Simulation summary

formula, symmetry, case, functional, result, experiment
AcPd2Pb, Pmma, (001) surface, r²SCAN, work function 3.5 eV, -
Er₂SrTe₄, R3̄m, -, r2SCAN+rVV10, shear modulus 17 GPa; Young's modulus (Y) 43 GPa, -
Al₇As₆LiS₂, Pmc2₁, -, G0W0 with spin-orbit coupling, calculated E_gap 2.9 eV, -
SSeZr, P3̄1m, -, r2SCAN+rVV10, density ρ 4.58 g/cm3; cohesive energy of the solid 5.58 eV/atom, -
AlCa₂CoCr₂O₈, P2₁/c, -, r²SCAN, highest magnetic moment on any atom 2.37 Bohr magnetons; magnetic polarization J 0.00 T; magnetic energy difference ΔE = E_other − E_FM (lowest-energy other order) -11 meV per magnetic atom, -
Au₂PdRb₂, Cmce, -, r2SCAN+rVV10, heat of formation -0.2 eV/atom, -
Bi₄Fe₂Mn₂Ni, C2/m, -, r²SCAN, heat of formation 0.1 eV/atom, -
O₁₅Sr₅Ta₄, P3̄m1, -, r²SCAN, density ρ 7.27 g/cm3; energy above the lowest-energy combination of other phases 14 meV/atom; cohesive energy of the solid 6.79 eV/atom, -
ZnBeS2, Pmn21, -, derived from a search for surface states (r2SCAN), surface-to-bulk band gap ratio (semilocal DFT) 99 %, -
MoO₃, I23, -, r2SCAN+U, heat of formation -1.9 eV/atom, "MoO3 (orthorhombic, Pnma): formation enthalpy = -745 kJ/mol (298 K)"
(110) Bi₄In₄Sn surface, I4/m, -, r2SCAN+rVV10, work function 4.1 eV, -
Mg2Ti2C, P-3m1, -, r²SCAN, heat of formation -0.5 eV/atom, -